crystal	space group	system	method	remark	calculated VBM–CBM gap [eV]	observed
Rb4BeP2	R-3m	-	DFT-HSE06	-	1.6	-
Zr5Ti4Ir4(1 0 1) slab	I4/m	slab thickness = 11.9 Å	MS1	-	0.0	-
Sc2CuS	-	(110) film, about 10 Å thick (on the ordered crystal's own axes), with Lu for the outermost Sc	DFT-HSE06	-	0.0	-
Cs2TeCl4I2	I4/mmm	-	DFT-r2SCAN	-	2.0	-
TaWMo2(0 1 0) slab	Imm2	slab thickness = 9.0 Å	TM	-	0.0	-
BaIn3Bi2	C2/m	-	HSE12s	-	0.0	-
Sn2S3Se	P-1	ultrathin sheet, 2-layer	PBEsol+D3(BJ)	-	1.1	-
Fe2Pd8Ag	-	film with its surfaces parallel to the (100) planes, thickness t ≈ 13 Å (ordered-cell indices)	DFT-HSE06	-	0.0	-
BaCaCdAsBi(0 1 0) slab	Cmc21	slab thickness = 9.3 Å	DFT-HSE06	-	0.5	-
YAg2Al	Fm-3m	-	HISS	-	0.0	-
Hg2ZnSeTe2	Cm	(010) surface, 8.8 Å film	HSE03	-	1.5	-
InSn2Te4(1 1 0) slab	I-42d	slab thickness = 3.7 Å	DFT-PBEsol	-	0.0	-
SrInP(1 0 0) slab	Pnma	slab thickness = 3.7 Å	DFT-r2SCAN	-	0.6	-
Hf2Zr3C5(1 0 0) slab	C2/m	slab thickness = 14.2 Å	DFT-HSE06	-	0.0	-
W2Rh3Zn(1 1 0) slab	P4/mmm	slab thickness = 3.9 Å	DFT-HSE06	-	0.0	-
Rb2Cu2HfTe4(1 1 0) slab	C2/m	slab thickness = 11.9 Å	DFT-PBEsol	-	0.5	-
ZrNb3C3(11-20) slab	R3m	slab thickness = 6.3 Å	DFT-HSE06	-	0.0	-
A15 tungsten(1 1 0) slab	-	slab thickness = 8.0 Å	DFT-HSE06	-	0.0	bulk W (β, Pm-3n): band gap 0 eV (a metal, no gap)
Ti5NbSb2	P-4m2	-	DFT-r2SCAN	-	0.0	-
SrInAlS4	P4/nbm	-	vdW-DF	-	2.0	-
CaMg2Au3	P4/mmm	-	DFT-HSE06	-	0.0	-
ZrTi5Ga2C2	Amm2	-	DFT-HSE06	-	0.0	-
RhPt2Al4	R-3m	-	TM	-	0.0	-
Fr2SnI4(1 0 0) slab	I4/mmm	slab thickness = 12.3 Å	SCAN+rVV10	-	1.4	-
Sc5Sb4Se	I4/m	-	DFT-HSE06	-	0.0	-
MgZn4S4Se	Imm2	-	HSEsol	-	3.0	-
Ga12Te3Se3S4	P2/m	-	DFT-r2SCAN	-	0.0	-
InSe3	P1	ultrathin sheet, 2-layer	HISS	-	2.0	-
YbOBr (ytterbium oxybromide)	P4/nmm	ultrathin sheet, 2-layer	r2SCAN+D3(BJ)	doubtful	0.0	-
Sc5SnBi4(1 1 0) slab	I4/m	slab thickness = 13.2 Å	r2SCAN+SOC	-	0.0	-
WTi2SiC4	Pm	-	DFT-PBEsol	-	0.0	-
Pt4AgCu5	P4/mmm	(101) surface, 10.8 Å film	DFT (LDA)	-	0.0	-